SrTiSi2 (Pmc21), at 2 GPa
functional: DFT (PBE)
density of states N(E) averaged over approximately E_F ± 0.2 eV: 0.834 states/eV per atom

nickel monosilicide (P4/mmm, No. 123)
functional: DFT (PBE)
density of states N(E) averaged over approximately E_F ± 0.2 eV: 0.384 states/eV per atom

Pt3GeSi (Cmcm, No. 63), -2% biaxial strain in the (001) plane
functional: DFT (PBE)
remark: doubtful
density of states N(E) averaged over approximately E_F ± 0.2 eV: 0.331 states/eV per atom
total energy per atom referenced to zero strain: 6.621 meV per atom

ZrHfSiGe (Pmmm, No. 47), on the lattice of ZrTiSiGe
functional: PW91
density of states N(E) averaged over approximately E_F ± 0.2 eV: 0.395 states/eV per atom
Fermi-surface average of v_F: 5.121 10⁵ m/s

Ge4Si3C (Cm, No. 8), -3.6% biaxial strain in the (001) plane
functional: DFT (LDA)
density of states N(E) averaged over approximately E_F ± 0.2 eV: 0.123 states/eV per atom

InBAsSb (R3m, No. 160)
functional: rev-vdW-DF2
density of states N(E) averaged over approximately E_F ± 0.2 eV: 0.383 states/eV per atom
Fermi-surface average of v_F: 8.139 10⁵ m/s

hexagonal molybdenum monophosphide, -2% biaxial strain in the (0001) plane
functional: LAK
density of states N(E) averaged over approximately E_F ± 0.2 eV: 0.329 states/eV per atom
Fermi-surface average of v_F: 6.969 10⁵ m/s

LaPtSn (F-43m, No. 216)
functional: SCAN
density of states N(E) averaged over approximately E_F ± 0.2 eV: 1.872 states/eV per atom
Fermi-surface average of v_F: 1.677 10⁵ m/s

Pd2GeSi (Pmn21, No. 31), +1% biaxial strain in the (100) plane
functional: DFT (PBEsol)
density of states N(E) averaged over approximately E_F ± 0.2 eV: 0.261 states/eV per atom
total energy per atom referenced to zero strain: 0.370 meV per atom
average in-plane stress (tensile positive): 0.656 GPa

B2 CuZr, +3% biaxial strain in the (111) plane, other dimensions held
functional: DFT (LDA)
density of states N(E) averaged over approximately E_F ± 0.2 eV: 1.396 states/eV per atom
Fermi-surface average of v_F: 2.906 10⁵ m/s
total energy per atom referenced to zero strain: 25.30 meV per atom

SrInBi (P63/mmc, No. 194), on the lattice of SrAgBi
functional: revTPSS
density of states N(E) averaged over approximately E_F ± 0.2 eV: 0.576 states/eV per atom

NbWS2Se2, sheet, -0.75% biaxial strain in its plane
functional: r2SCAN+rVV10
density of states N(E) averaged over approximately E_F ± 0.2 eV: 0.610 states/eV per atom

Zr2TiMoN4 (I-4m2, No. 119), +1% biaxial strain in the (001) plane
functional: DFT (r2SCAN)
density of states N(E) averaged over approximately E_F ± 0.2 eV: 0.558 states/eV per atom
total energy per atom referenced to zero strain: 4.282 meV per atom
average in-plane stress (tensile positive): 6.067 GPa

TiNbSi4 (F222, No. 22), -1.5% uniaxial strain along [001]
functional: DFT (PBEsol)
density of states N(E) averaged over approximately E_F ± 0.2 eV: 0.244 states/eV per atom
uniaxial stress (+ tensile, − compressive): -6.742 GPa

Hf2ZrSe3Te3 (Cm), -2% uniaxial strain along [010]
functional: PBE+D3(BJ)
density of states N(E) averaged over approximately E_F ± 0.2 eV: 0.228 states/eV per atom
total energy per atom referenced to zero strain: 2.638 meV per atom
uniaxial stress (+ tensile, − compressive): -1.565 GPa

YHg (Pm-3m, No. 221), +1% biaxial strain in the (001) plane
functional: DFT (PBEsol)
density of states N(E) averaged over approximately E_F ± 0.2 eV: 1.155 states/eV per atom
Fermi-surface average of v_F: 3.220 10⁵ m/s
total energy per atom referenced to zero strain: 1.359 meV per atom
average in-plane stress (tensile positive): 0.835 GPa

ZrAl2Sn (Pmm2, No. 25)
functional: DFT (PBE)
density of states N(E) averaged over approximately E_F ± 0.2 eV: 0.415 states/eV per atom
G_VRH: 44.38 GPa
VRH-averaged elastic modulus E: 113.2 GPa
VRH Poisson's ratio: 0.275
aggregate compressional wave velocity V_P: 5.141 km s⁻¹
transverse acoustic velocity v_T in polycrystalline form: 2.862 km s⁻¹

WMoN2 (P3m1, No. 156), -0.5% uniaxial strain along [11-20]
functional: RPBE
density of states N(E) averaged over approximately E_F ± 0.2 eV: 0.668 states/eV per atom

Sn8SiC (Imm2, No. 44)
functional: r2SCAN+rVV10
density of states N(E) averaged over approximately E_F ± 0.2 eV: 0.201 states/eV per atom

Mo4SSeTe6, 2D sheet, -3% biaxial strain in its plane
functional: DFT (PBEsol)
density of states N(E) averaged over approximately E_F ± 0.2 eV: 0.336 states/eV per atom
total energy per atom referenced to zero strain: 21.09 meV per atom
mean in-plane 2D stress (positive = tensile): -7.359 N/m

TaTiSi4 (F222, No. 22), on the lattice of ZrTiSi4
functional: optB88-vdW
density of states N(E) averaged over approximately E_F ± 0.2 eV: 0.297 states/eV per atom

Hg2Cd2O3Te (P4/mmm, No. 123)
functional: DFT (PBEsol)
remark: doubtful
density of states N(E) averaged over approximately E_F ± 0.2 eV: 0.216 states/eV per atom

HfAgGa2 (P4/mmm, No. 123), +3% biaxial strain in the (001) plane
functional: DFT (PBE)
remark: doubtful
density of states N(E) averaged over approximately E_F ± 0.2 eV: 0.360 states/eV per atom
total energy per atom referenced to zero strain: 12.77 meV per atom

GaP (P63/mmc), at 3 GPa
functional: DFT (LDA)
density of states N(E) averaged over approximately E_F ± 0.2 eV: 0.164 states/eV per atom
Fermi-surface average of v_F: 4.320 10⁵ m/s

HfSnSe4, 2D sheet
functional: DFT (PBE)
density of states N(E) averaged over approximately E_F ± 0.2 eV: 0.199 states/eV per atom

LaZrBr2, 2D sheet, +1.2% biaxial strain in its plane
functional: DFT (PBE)
density of states N(E) averaged over approximately E_F ± 0.2 eV: 1.183 states/eV per atom
total energy per atom referenced to zero strain: 1.902 meV per atom
mean in-plane 2D stress (positive = tensile): 0.814 N/m

AgCuS2 (P21/c, No. 14), +1.5% biaxial strain in the (001) plane, other dimensions held
functional: PBE+D3(BJ)
density of states N(E) averaged over approximately E_F ± 0.2 eV: 0.401 states/eV per atom

PbSi4C3Ge2 (P3m1)
functional: rVV10
density of states N(E) averaged over approximately E_F ± 0.2 eV: 0.169 states/eV per atom

Fe6PtGa (P4/mmm, No. 123)
functional: PBE+rVV10L
density of states N(E) averaged over approximately E_F ± 0.2 eV: 0.868 states/eV per atom
spin polarization near the Fermi level: -44.98 %
maximum local spin moment: 2.580 Bohr magnetons

HfZrNb2Se8, 2D sheet, on the lattice of HfZrTi2Se8
functional: DFT (PBE)
density of states N(E) averaged over approximately E_F ± 0.2 eV: 0.444 states/eV per atom

Pd2InSb (P21, No. 4), at 4 GPa
functional: DFT (PBEsol)
remark: doubtful
density of states N(E) averaged over approximately E_F ± 0.2 eV: 0.285 states/eV per atom

YGa3 (Pm-3m, No. 221)
functional: DFT (PBEsol)
density of states N(E) averaged over approximately E_F ± 0.2 eV: 0.401 states/eV per atom
G_VRH: 44.96 GPa
VRH-averaged elastic modulus E: 112.9 GPa
elastic modulus C11: 135.4 GPa
elastic modulus C12: 47.66 GPa
elastic modulus C44: 45.72 GPa